{"formula": "Ba2LaSbO6", "sg": "R-3", "case": "Mn on Sb's site", "xc": "r2SCAN with HSE06 band edges", "(2+/+) thermodynamic transition level above the valence band edge [eV]": 0.68, "(2+/+) thermodynamic transition level below the conduction band edge [eV]": 5.17, "(+/0) thermodynamic transition level above the valence band edge [eV]": 0.97, "donor ionization energy (+/0) [eV]": 4.89}
{"formula": "Al11O15N", "sg": "P1", "case": "N_Al, Wyckoff site 1a, x = 0.52, y = 0.24, z = 0.86", "xc": "r2SCAN with HSE06 band edges", "(2+/+) thermodynamic transition level above the valence band edge [eV]": 0.74}
{"formula": "Sc6MoO12 (scandium molybdenum oxide)", "sg": "R-3", "case": "Sc_i", "xc": "DD-RSH-CAM", "remark": "further charges may be stable", "(2+/+) thermodynamic transition level above the valence band edge [eV]": 3.35, "(2+/+) thermodynamic transition level below the conduction band edge [eV]": 1.30}
{"formula": "Cs3Y(PO4)2", "sg": "P21", "case": "substitutional vanadium impurity at the Y site, Wyckoff site 2a, x = 0.16, y = 0.15, z = 0.66", "xc": "r2SCAN with HSE06 band edges", "(2+/+) thermodynamic transition level above the valence band edge [eV]": 1.51, "(2+/+) thermodynamic transition level below the conduction band edge [eV]": 4.74, "(+/0) thermodynamic transition level above the valence band edge [eV]": 2.62, "donor ionization energy (+/0) [eV]": 3.64, "acceptor ionization energy (0/-) [eV]": 4.25, "(0/-) thermodynamic transition level below the conduction band edge [eV]": 2.01}
{"formula": "ZrSi2O6", "sg": "C2/c", "case": "V_Zr", "xc": "r2SCAN with HSE06 band edges", "remark": "further charges may be stable", "(2+/+) thermodynamic transition level above the valence band edge [eV]": 0.48, "(+/0) thermodynamic transition level above the valence band edge [eV]": 1.14}
{"formula": "ordered In0.25Ga0.75N", "sg": "P-43m", "case": "N_i", "xc": "r2SCAN with HSE06 band edges", "remark": "further charges may be stable", "(3+/2+) thermodynamic transition level above the valence band edge [eV]": 0.12}
{"formula": "rhombohedral LaAlO3", "sg": "R-3c", "case": "Sr on La's site next to a vacancy of Al", "xc": "HSE06", "remark": "the host may rearrange around Sr_La–v_Al(+1); a lower state of Sr_La–v_Al(+1) may be missing; the host may rearrange around Sr_La–v_Al(0); a level of Sr_La–v_Al may be missing", "(+/0) thermodynamic transition level above the valence band edge [eV]": 0.75, "donor ionization energy (+/0) [eV]": 4.72}
{"formula": "ordered Ge0.25Si0.75", "sg": "P-4m2", "case": "V_Ge", "xc": "HSE06", "acceptor ionization energy (0/-) [eV]": 0.71, "(0/-) thermodynamic transition level below the conduction band edge [eV]": 0.22, "(-/2-) thermodynamic transition level above the valence band edge [eV]": 0.91, "(-/2-) thermodynamic transition level below the conduction band edge [eV]": 0.01}
{"formula": "tetragonal In2S3", "case": "Fe_In, 16h position, fractional coordinates 0, 0.02, 0.67", "xc": "HSE06", "acceptor ionization energy (0/-) [eV]": 1.19, "(0/-) thermodynamic transition level below the conduction band edge [eV]": 0.67}
{"formula": "half-Heusler DyPtSb", "case": "H_i", "xc": "HSE06", "remark": "4f levels left out", "(+/-) thermodynamic transition level above the valence band edge [eV]": 0.17, "(+/-) thermodynamic transition level below the conduction band edge [eV]": 0.60}
{"formula": "Rb2Bi2(SeO3)3F2", "sg": "Cm", "case": "O_i", "xc": "r2SCAN with HSE06 band edges", "remark": "further charges may be stable", "(0/2-) thermodynamic transition level above the valence band edge [eV]": 1.47, "(0/2-) thermodynamic transition level below the conduction band edge [eV]": 3.06}
{"formula": "Be2GeSiAs4", "sg": "I-4", "case": "O on As's site", "xc": "HSE06", "(+/0) thermodynamic transition level above the valence band edge [eV]": 0.21, "donor ionization energy (+/0) [eV]": 1.04, "acceptor ionization energy (0/-) [eV]": 0.67, "(0/-) thermodynamic transition level below the conduction band edge [eV]": 0.59}
{"formula": "Bi2Si3O9", "sg": "P63/m", "case": "C_O, crystallographic site 12i, (x, y, z) = (0.08, 0.66, 0.61)", "xc": "r2SCAN with HSE06 band edges", "(+/-) thermodynamic transition level above the valence band edge [eV]": 2.43, "(+/-) thermodynamic transition level below the conduction band edge [eV]": 2.65}
{"formula": "CaIr2P2 (calcium iridium phosphide)", "sg": "P3221", "case": "S_P", "xc": "HSE06", "(+/-) thermodynamic transition level above the valence band edge [eV]": 0.58, "(+/-) thermodynamic transition level below the conduction band edge [eV]": 0.14}
{"formula": "Na4HgP2", "sg": "R-3m", "case": "Hg vacancy", "xc": "HSE06", "(-/2-) thermodynamic transition level above the valence band edge [eV]": 1.49, "(-/2-) thermodynamic transition level below the conduction band edge [eV]": 0.09}
{"formula": "B8 BaO", "case": "S_O", "xc": "r2SCAN with HSE06 band edges", "(2+/0) thermodynamic transition level above the valence band edge [eV]": 0.87}
{"formula": "Sr2(NO3)(OH)3", "sg": "P-62m", "case": "H vacancy", "xc": "HSE06", "(+/0) thermodynamic transition level above the valence band edge [eV]": 1.08, "donor ionization energy (+/0) [eV]": 3.66, "acceptor ionization energy (0/-) [eV]": 3.12, "(0/-) thermodynamic transition level below the conduction band edge [eV]": 1.62}
{"formula": "V2O5 (vanadium oxide)", "sg": "C2/m", "case": "v_O, crystallographic site 4i, (x, y, z) = (0.15, 0, 0.48)", "xc": "DD-RSH-CAM", "remark": "further charges may be stable", "(2+/+) thermodynamic transition level above the valence band edge [eV]": 1.93, "(2+/+) thermodynamic transition level below the conduction band edge [eV]": 2.38}
{"formula": "hexagonal GeSb2Te4", "sg": "R-3m", "case": "V_Te, 6c site (0, 0, 0.13)", "xc": "HSE06", "remark": "further charges may be stable", "(2+/0) thermodynamic transition level above the valence band edge [eV]": 0.26, "(2+/0) thermodynamic transition level below the conduction band edge [eV]": 0.33}
{"formula": "BiNbO4 (bismuth niobium oxide)", "sg": "P-1", "case": "Nb_Bi, crystallographic site 2i, (x, y, z) = (0.22, 0.17, 0.13)", "xc": "r2SCAN with HSE06 band edges", "(2+/+) thermodynamic transition level above the valence band edge [eV]": 3.24, "(2+/+) thermodynamic transition level below the conduction band edge [eV]": 0.60, "(+/0) thermodynamic transition level above the valence band edge [eV]": 3.26, "donor ionization energy (+/0) [eV]": 0.59, "acceptor ionization energy (0/-) [eV]": 3.69, "(0/-) thermodynamic transition level below the conduction band edge [eV]": 0.15}
{"formula": "Mg4TiN4", "sg": "P-1", "case": "interstitial N", "xc": "r2SCAN with HSE06 band edges", "(2+/+) thermodynamic transition level above the valence band edge [eV]": 0.81}
{"formula": "C12H10Dy2O16", "sg": "P-1", "case": "S_O, crystallographic site 2i, (x, y, z) = (0.19, 0.44, 0.43)", "xc": "r2SCAN+rVV10 with HSE06 band edges", "remark": "4f levels left out", "(2+/+) thermodynamic transition level above the valence band edge [eV]": 0.21, "(0/-) thermodynamic transition level below the conduction band edge [eV]": 0.54}
{"formula": "Ag2HgGeS4", "sg": "I-42m", "case": "Cr on Ge's site", "xc": "DD-RSH-CAM", "acceptor ionization energy (0/-) [eV]": 0.72, "(0/-) thermodynamic transition level below the conduction band edge [eV]": 0.85}
{"formula": "tungstenite (WS2)", "sg": "P63/mmc", "case": "Hf_W", "xc": "HSE06", "remark": "this method failed its lab check on such levels", "acceptor ionization energy (0/-) [eV]": 0.23}
{"formula": "AgBiP2Se6", "sg": "R-3", "case": "I on Se's site, site 18f at 0.0 0.37 0.63", "xc": "HSE06", "remark": "further charges may be stable", "(+/-) thermodynamic transition level above the valence band edge [eV]": 1.08, "(+/-) thermodynamic transition level below the conduction band edge [eV]": 0.96}
{"formula": "AgCdAlTe3 (silver cadmium aluminum telluride)", "sg": "Cm", "case": "V_Al", "xc": "HSE06", "remark": "further charges may be stable", "(+/-) thermodynamic transition level above the valence band edge [eV]": 0.16, "(+/-) thermodynamic transition level below the conduction band edge [eV]": 1.16, "(-/2-) thermodynamic transition level above the valence band edge [eV]": 0.68, "(-/2-) thermodynamic transition level below the conduction band edge [eV]": 0.65}
{"formula": "m-ZrO2", "case": "Ca_Zr–N_O complex", "xc": "HSE06", "(3+/2+) thermodynamic transition level above the valence band edge [eV]": 1.24, "(3+/2+) thermodynamic transition level below the conduction band edge [eV]": 4.04, "(2+/+) thermodynamic transition level above the valence band edge [eV]": 1.87, "(2+/+) thermodynamic transition level below the conduction band edge [eV]": 3.41}
{"formula": "ordered GeTe0.5Se0.5", "sg": "R3m", "case": "Te_Se", "xc": "HSE06", "remark": "further charges may be stable", "(0/2-) thermodynamic transition level above the valence band edge [eV]": 0.34, "(0/2-) thermodynamic transition level below the conduction band edge [eV]": 0.11}
{"formula": "Hf3GeO8", "sg": "I-42m", "case": "substitutional vanadium impurity at the Hf site, 4d site at (0, 0.5, 0.25)", "xc": "r2SCAN with HSE06 band edges", "(2-/3-) thermodynamic transition level above the valence band edge [eV]": 5.87, "(2-/3-) thermodynamic transition level below the conduction band edge [eV]": 0.51}
{"formula": "CuNb3O8", "sg": "P21/c", "case": "Nb on Cu's site", "xc": "r2SCAN with HSE06 band edges", "(2+/0) thermodynamic transition level above the valence band edge [eV]": 1.34, "(2+/0) thermodynamic transition level below the conduction band edge [eV]": 0.43}
{"formula": "α-YSF", "sg": "P4/nmm", "case": "S on F's site", "xc": "HSE06", "(+/-) thermodynamic transition level above the valence band edge [eV]": 0.99, "(+/-) thermodynamic transition level below the conduction band edge [eV]": 1.29}
{"formula": "Ta2Pt3Se8", "sg": "Pbam", "case": "Ta vacancy", "xc": "HSE06", "(+/0) thermodynamic transition level above the valence band edge [eV]": 0.32, "donor ionization energy (+/0) [eV]": 0.85, "acceptor ionization energy (0/-) [eV]": 0.69, "(0/-) thermodynamic transition level below the conduction band edge [eV]": 0.48}